{"formula": "a-Ga-Zn-O (cation ratio Ga:Zn = 1:5)", "case": "O atom (of those within 4 Å) whose 1s level changes most at an O vacancy holding one H (charge +1)", "xc": "LAK on r2SCAN geometries", "remark": "such values missed their lab check; a learned potential made the glass; some sites include a lasting rearrangement of the glass", "¹⁷O C_Q magnitude (mean of 22 sites) [MHz]": 3.68, "minimum magnitude of the ¹⁷O quadrupolar coupling constant C_Q over 22 sites [MHz]": 1.48, "upper end of the range of ¹⁷O C_Q magnitudes across 22 sites [MHz]": 5.75, "¹⁷O C_Q magnitude std. dev. (1σ, 22 sites) [MHz]": 1.17, "7-site mean of the magnitude of C_Q = eQV_zz/h for O-17 bound to 1 Ga and 2 Zn [MHz]": 4.75, "7-site mean of the magnitude of C_Q = eQV_zz/h for O-17 bound to 1 Ga and 3 Zn [MHz]": 2.68}
{"formula": "a-In-Zn-O (cation ratio In:Zn = 5:1)", "case": "hydroxyl's O at interstitial H (charge +1)", "xc": "r2SCAN", "remark": "such values missed their lab check; a learned potential made the glass; some sites include a lasting rearrangement of the glass", "¹⁷O C_Q magnitude (mean of 28 sites) [MHz]": 4.96, "minimum magnitude of the ¹⁷O quadrupolar coupling constant C_Q over 28 sites [MHz]": 2.82, "upper end of the range of ¹⁷O C_Q magnitudes across 28 sites [MHz]": 6.77, "¹⁷O C_Q magnitude std. dev. (1σ, 28 sites) [MHz]": 1.01, "6-site mean of the magnitude of C_Q = eQV_zz/h for O-17 bound to 2 In and 1 Zn [MHz]": 5.01, "magnitude of the ¹⁷O quadrupole coupling constant C_Q (e²qQ/h), mean of 17 sites bonded to 3 In [MHz]": 4.86}
{"formula": "a-In-Ga-O (cation ratio In:Ga = 2:1)", "case": "hydroxyl's O at an O vacancy holding two H (charge +2)", "xc": "HSE06 on r2SCAN geometries", "remark": "such values missed their lab check; a learned potential made the glass; some sites include a lasting rearrangement of the glass", "¹⁷O C_Q magnitude (mean of 8 sites) [MHz]": 5.54, "minimum magnitude of the ¹⁷O quadrupolar coupling constant C_Q over 8 sites [MHz]": 3.27, "upper end of the range of ¹⁷O C_Q magnitudes across 8 sites [MHz]": 6.47, "¹⁷O C_Q magnitude std. dev. (1σ, 8 sites) [MHz]": 1.02}